{"compound": "amorphous Si3N4 with 4.3 NH2 and 4.3 NH per nm²", "system": "I atom (bonded to Si of the surface; accepting an H bond from N) of reacted HfI4 (split into HfI3 (on N) and I (on Si)), coverage 0.86 per nm²", "method": "HSE06 ΔSCF on r²SCAN+rVV10 geometries", "remark": "not checked against measurements; one small patch, and a learned potential made the glass; the surface is metastable, as it has a lower form; other products may be lower", "E_B(I 3d5/2) − E_B(I 3d5/2, I bonded to Hf in HfI4 gas) [eV]": -2.72}
{"compound": "single Ru atom on a pristine 2D InSe sheet, one monolayer thick and freestanding", "system": "where the atom settles on the sheet", "method": "r²SCAN+rVV10", "remark": "the spin state depends on the k-mesh", "local magnetic moment on the Ru atom from Hirshfeld partitioning [μ_B]": 2.67, "net magnetic moment (spin) [μ_B]": 4}
{"compound": "bare (0001)-oriented cobalt surface", "system": "C atom (bonded to N and 2 C) of intact adsorbed aniline, at a coverage of 1.19/nm²", "method": "r²SCAN+rVV10", "interatomic distance between bonded C and N atoms [Å]": 1.41, "shortest C–C bond length [Å]": 1.42, "upper end of the C–C bond-length range [Å]": 1.43, "Δz above the uppermost heavy atom of the adsorbate-free surface [Å]": 2.2}
{"compound": "amorphous InGaZnO4", "system": "O atom (bonded to 2 In and 2 Ga; 3.43 Å from the defect) at interstitial H (charge -1; as a hydroxyl; nearest metals Ga at 2.2 Å, Zn at 2.3 Å, Ga at 2.7 Å, Ga at 2.7 Å and In at 3.0 Å)", "method": "LAK on r²SCAN geometries", "remark": "such values missed their lab check; a learned potential made the glass; metals trap two of the electrons, and in HSE06 such forms are almost never as stable as charge +1; the sign means little, as η is near 1", "C_Q (e²qQ/h) of ¹⁷O [MHz]": -2.66}
{"compound": "hydrogenated amorphous silicon nitride (SiN:H) with 20% H (modelled as Si44N62H26)", "system": "reaction Si-H + H2O → Si-OH + H2 of one molecule with one Si-H bond, at one 1.49 Å bond picked for a low transition state, with the attacked Si bonded to 1 H and 3 N, and the leaving H to 1 Si", "method": "r²SCAN+rVV10", "remark": "this method missed its lab check on reaction energies; the glass is a bond-switching model", "change in Gibbs free energy for reaction plus byproduct release to the gas at 1 bar per gaseous species and 25 °C [eV]": -1.40, "change in Gibbs free energy for reaction plus byproduct release to the gas at 1 bar per gaseous species and 400 °C [eV]": -1.27, "change in Gibbs free energy for reaction plus byproduct release to the gas at 1 bar per gaseous species and 900 °C [eV]": -1.13}
{"compound": "amorphous SiO2 surface bearing 4.1 OH groups per nm²", "system": "reaction C11H19O2* + H2O → Hthd + OH* at a full inhibitor layer of 2,2,6,6-tetramethyl-3,5-heptanedione (enol) (bound by Hthd + OH* → C11H19O2* + H2O; 1.4 per nm²), 1.45 nm² supercell, gas pressure 10 Pa", "method": "transition-state theory on optB88-vdW//r²SCAN+rVV10", "remark": "r2SCAN+rVV10 missed its lab check on layers' densities and losses; one patch of a glass that a learned potential made; the reference surface relaxed to a lower form; the slab has a lower form", "E_a(from adsorbed state, 250 °C) in the Arrhenius rate law [eV]": 1.11, "log10[k(250 °C)/s⁻¹] for the adsorbed precursor state reacting": 0.5, "log10 of the rate constant of the reverse reaction in s⁻¹ at 250 °C": 2.1, "Arrhenius activation energy for desorption of the gaseous product at 250 °C [eV]": 0.90, "250 °C desorption rate constant of the gaseous product, as log10(k/s⁻¹)": 9.5, "log10 of the reactive sticking coefficient at 250 °C": -11.5}
{"compound": "W at the coincidence interface of Ru(0001) with Al-terminated α-Al2O3(0001)", "system": "one solute atom per 0.76 nm², with Al2O3 strained -1.6% and -1.6% to fit a 3:1 surface-cell match at 30° rotation", "method": "r2SCAN", "remark": "not checked against measurements; an idealized interface, with no sites tried inside the Al2O3; the cell's two interfaces act on each other across the thin layer", "fracture-surface segregation energy of a solute in Ru, from a bulk substitutional site to the Ru fracture surface, negative if bound [eV]": -0.36}
{"compound": "dissociation of adsorbed Al(N(CH3)2)2Br into adsorbed Al(N(CH3)2)2 and Br on Al-terminated Al3Ta(110)", "method": "harmonic transition-state theory on r²SCAN+rVV10//rev-vdW-DF2", "remark": "the same calculation in rev-vdW-DF2 missed its lab check on barriers", "200 °C forward rate constant, log10(k/s⁻¹)": 6.6, "300 °C forward rate constant, log10(k/s⁻¹)": 7.7, "400 °C forward rate constant, log10(k/s⁻¹)": 8.5, "log10 of the reverse rate constant in s⁻¹ at 300 °C, per site at unit coverages": 12.2, "log₁₀ of the surface reaction probability per collision from the gas phase at 300 °C": 0.0}
{"compound": "added hydrogen atom in amorphous Ta4N5", "system": "average over simulation cells, without tunneling correction", "method": "RPBE + harmonic transition-state theory on rescaled r²SCAN geometries and vibrations", "remark": "not checked against measurements; for H in metallic glasses such barriers are mostly above the measured ones; a learned potential made the glass; may be off by several orders of magnitude", "log10 of the diffusion coefficient in m²/s at 25 °C": -34.1, "log10 of the diffusion coefficient in m²/s at 100 °C": -28.6, "log10 of the diffusion coefficient in m²/s at 400 °C": -18.6}
{"compound": "the reaction SiI* → I* + Si* on Ni/Si-terminated NiSi(010) (axes b < a < c)", "method": "harmonic transition-state theory on rev-vdW-DF2", "remark": "this method missed its lab check on barriers; the saddle is mainly another motion than the bond's breaking", "200 °C forward rate constant, log10(k/s⁻¹)": 9.3, "300 °C forward rate constant, log10(k/s⁻¹)": 9.8, "400 °C forward rate constant, log10(k/s⁻¹)": 10.2, "log10 of the reverse rate constant in s⁻¹ at 300 °C, per site at unit coverages": 8.2}
{"compound": "amorphous GaZnO_x (Ga/Zn = 1/5)", "system": "O atom (bonded to 4 Zn; 2.87 Å from the defect) (the lower in coupling of 2 such) at an O vacancy holding two H (charge +2; as one H on metal and a hydroxyl; the missing O was bonded to 2 Ga and 1 Zn; nearest metals Ga at 1.4 Å, Zn at 1.9 Å, Ga at 2.3 Å, Zn at 3.6 Å and Zn at 3.6 Å)", "method": "HSE06 on r²SCAN geometries", "remark": "such values missed their lab check; a learned potential made the glass; includes a lasting rearrangement of the glass; the sign means little, as η is near 1", "C_Q (e²qQ/h) of ¹⁷O [MHz]": -1.85}
{"compound": "La5Ru2", "space_group": "No. 15", "system": "r2SCAN-optimized geometry with lattice parameters b < c < a", "method": "HSE06 + Boltzmann transport with a constant relaxation time", "remark": "the same calculation in r2SCAN missed its lab check on Hall coefficients for a constant mean free path", "ordinary Hall coefficient R_0 in the weak-field limit at 295 K, averaged over directions (negative for electron-like carriers) [×10⁻¹⁰ m³/C]": -3.50}